First-principles data

Within PBEsol, with HSE06's band energies, rhombohedral KTe2Y in R-3m (carriers: electrons) is found to have a μn from full matrix elements, maximum over axes of 54 cm²/(V s), an ab-plane electron mobility μe for tetragonal, trigonal or hexagonal symmetry of 54 cm²/(V s), a c-axis electron mobility (tetragonal, trigonal or hexagonal) of 46 cm²/(V s), a density-of-states-mass-weighted electron mobility of 80 cm²/(V s), an electron momentum relaxation time of 15 fs and an abs(S) at ne = 10¹⁸ cm⁻³ (same model) of 510 μV/K.

wurtzite aluminium antimonide (carriers: electrons) was studied in PBEsol, with HSE06's band energies, where its μn from full matrix elements, maximum over axes equals 270 cm²/(V s), its ab-plane electron mobility μe for tetragonal, trigonal or hexagonal symmetry equals 270 cm²/(V s), its c-axis electron mobility (tetragonal, trigonal or hexagonal) equals 170 cm²/(V s), its weighted electron mobility μ(m*_DOS/me)^(3/2) equals 250 cm²/(V s), its electron momentum relaxation time equals 40 fs and its abs(S) at ne = 10¹⁸ cm⁻³ (same model) equals 500 μV/K.

Within PBEsol, with HSE06's band energies, 1T-platinum(IV) sulfide in P-3m1 (carriers: electrons) is found to have a μn from full matrix elements, maximum over axes of 380 cm²/(V s), an ab-plane electron mobility μe for tetragonal, trigonal or hexagonal symmetry of 380 cm²/(V s), a c-axis electron mobility (tetragonal, trigonal or hexagonal) of 340 cm²/(V s), a weighted electron mobility μ(m*_DOS/me)^(3/2) of 690 cm²/(V s), an electron momentum relaxation time of 78 fs and an abs(S) at ne = 10¹⁸ cm⁻³ (same model) of 470 μV/K.

Within PBEsol, with HSE06's band energies, CuAlTeSe in P2221 (carriers: electrons) is found to have a μn from full matrix elements, maximum over axes of 1200 cm²/(V s), a weighted electron mobility μ(m*_DOS/me)^(3/2) of 92 cm²/(V s), an electron momentum relaxation time of 130 fs, an abs(S) at ne = 10¹⁸ cm⁻³ (same model) of 240 μV/K, a share of electron resistivity from LA and TA phonon scattering (nearest 5%) of 0.00 % and a conduction-band density-of-states mass from the HSE06 band structure of 0.19 m0.